Simulation summary

gas-phase oxidative addition of SiH₂Cl₂ to Mo(CO)₅ to form MoH(SiHCl₂)(CO)₅ | PW6B95-D3(BJ)//ωB97X-D3(BJ) (ωB97X-V for some structures) (remark: the same calculation in ωB97M-V missed its lab check on activation energies) | 298 K activation enthalpy for the singlet channel measured from the separated-reactant asymptote -68.8 kJ/mol
(001) surface of tetragonal (P42/nmc) ZrO2, indexed on the primitive cell, with water at a chemical potential of -1.0 eV from a free molecule's energy at 0 K, lowest termination found | r2SCAN+rVV10 (remark: not checked against measurements) | water coverage 7.7 H2O per nm²
glassy SiO_x at x = 1.5 (Si₄₄O₆₆ structural model), reaction Si-Si + NH3 → Si-NH2 + H-Si of one molecule with one Si-Si bond, at one 2.34 Å bond picked as typical, with the attacked Si bonded to 2 O and 2 Si, and the leaving Si to 4 Si at angles of 96°, 97° and 104° to the bond | PBE0-D3(BJ) on r2SCAN+rVV10 geometries (remark: barely checked against measurements; the glass is a bond-switching model; other bonds change too; probably about 0.2 eV too low, to judge by coupled cluster on molecules; the highest of 2 saddles; includes the molecule's move from another atom, where it may react more easily) | activation energy relative to the molecule's lowest-energy state next to the bond 3.20 eV
gaseous As(SiH3), name: (silyl)arsenic | CCSD(T)//ωB97X-D3(BJ) (remark: not checked against measurements) | vertical ionisation energy (VIE) 9.17 eV | IE_ad (rearranged cation structure) 8.37 eV | EA_v 1.44 eV | adiabatic electron affinity (EA_a) 1.56 eV | anion VDE 1.68 eV
amorphous HfO₂ with 6.7 OH per 100 Å² of surface, reaction [C2H5O]* + HfCl4 → Cl* + [C2H5O]HfCl3 at a full inhibitor layer of ethanol (bound by EtOH + OH* → C2H5O* + H2O; 5.9 per nm²), less one molecule per cell,, 1.19 nm² slab cell, gas phase at 10 Pa | transition-state theory on HSE06-D3(BJ)//r2SCAN+rVV10 (remark: not checked against measurements; from a constrained structure, not a true saddle; in the adsorbed product the ligand only bridges to the surface; one patch of a glass that a learned potential made; the separated products may be too high; the top may be a constrained point on the way into the layer; with estimated vibrations) | base-10 logarithm of the per-site net rate in s⁻¹ at 150 °C, assuming no competing reactions 4.2 | base-10 logarithm of the per-site net rate in s⁻¹ at 250 °C, assuming no competing reactions 4.1 | base-10 logarithm of the per-site net rate in s⁻¹ at 350 °C, assuming no competing reactions 3.9
bixbyite indium oxide, O–Si defect pair (Oᵢ–Si_In), charge 0, spin 1/2, on the In site with 6 O at a mean 2.19 Å, about C1 symmetry, nucleus: In with 6 O at 2.07 to 2.28 Å, 2.07 Å from the atom with the most spin | r2SCAN on HSE06 geometries (remark: this charge is never the stable one) | ¹¹⁵In nuclear quadrupole coupling constant 154 MHz | net spin within the atom's Voronoi cell -0.005 electrons
perovskite BaTiO3 with 7 Sn for Ti in 8 formula units, one quasi-random cell, stress-free, space group Pm-3m, pseudocubic axes a ≤ b ≤ c | r2SCAN+rVV10 (remark: this method missed its lab check) | ω_soft (E ∥ a) 131 cm-1 | b-axis soft-mode frequency 131 cm-1 | ω_soft (E ∥ c) 131 cm-1 | proportion of the ionic dielectric response along a arising from the soft phonon 0.11 | fractional soft-mode contribution to ε_ion along b 0.11 | soft-mode share of the c-axis lattice permittivity 0.11
gas-phase dissociation MoO2MeCl → Mo(O)MeCl + O | ωB97M-V//ωB97X-D3(BJ) (remark: not checked against measurements; unsure, as CCSD(T) disagrees) | bond dissociation energy at 0 K 6.16 eV
gaseous Pd(MeCp)2 | PBE0-D3(BJ) (remark: a ground state's spin is unsure) | ES − ET -0.6 kJ/mol
quartz (silica) in P3₂21, H–B defect pair (Hᵢ–B_Si), charge 0, C1 symmetry, local vibrational mode: the highest of 7, mainly a stretch of O-H | r2SCAN meta-GGA | change in harmonic wavenumber upon deuteration at the defect's H site -1011.5 cm-1 | harmonic H/D frequency ratio with the defect's H replaced by D 1.374 | change in harmonic vibrational frequency on ¹⁸O labelling of one ¹⁶O lying 0.97 Å from the H of the defect -12.1 cm-1
gas-phase dissociation GaCpMe2 → GaMe2 + Cp | ωB97M-V//ωB97X-D3(BJ) (remark: not checked against measurements) | bond dissociation energy at 0 K 2.92 eV
silyl-transfer reaction IrCl₃ + SiH₄ → Ir(SiH₃)Cl₂ + HCl in the gas phase | ωB97X-D3(BJ) | transition-state entropy at 298 K and 1 bar (relative to the separated reactants, triplet path, step 1 of 2) -146.1 J/(mol K) | zero-point contribution to the transition-state enthalpy (relative to the separated reactants, triplet path, step 1 of 2) 5.8 kJ/mol
rutile (titanium dioxide), H at an interstitial site (Hᵢ), charge 0, spin 1/2, about C1 symmetry, nucleus: Ti with 6 O at 1.91 to 2.00 Å, 3.5 Å from the atom with the most spin | HSE06 hybrid DFT (remark: hardly checked against measurements for such a metal; much of the isotropic part may be the PAW potential's error; the orbital term is left out, and may be large) | isotropic HFCC of titanium-47 -3.43 MHz
silver in Fm-3m, freestanding 0.95 nm (111) film, 4 ML thick | RPBE on rescaled r2SCAN geometries (remark: this method missed its lab check on elements' work functions) | work function Φ 4.27 eV
unsupported 5-cation-layer (111) slab cleaved from ferroelectric o-Hf₀.₅Zr₀.₅O₂ (Pca21), polar c axis, alternating Hf and Zr planes, 1×2 supercell, 1 OH⁻ adsorbed on the positive surface and 1 H⁺ on the negative surface per 91 Å² cell | r2SCAN+rVV10 (remark: not checked against measurements) | Δd_1,2/d_bulk (cation layers counted from the positive-polarization face) 0.5 % | Δd_2,3/d_bulk (cation layers counted from the positive-polarization face) 0.1 % | Δd_3,4/d_bulk (cation layers counted from the positive-polarization face) 0.2 % | Δd_4,5/d_bulk (cation layers counted from the positive-polarization face) -0.2 %
aqueous-phase ligand exchange between [TaO(OH)₃(H₂O)₂] and H₂O₂ yielding [Ta(O₂)(OH)₃(H₂O)₂] + H₂O, ligand, in any protonation state: peroxide | r2SCAN-D4/SMD//B3LYP-D4 with no outer waters (remark: not checked against measurements, and ωB97M-V/SMD's mean absolute error on binding constants is 8.1 log units) | log_10 K (25 °C) 8.1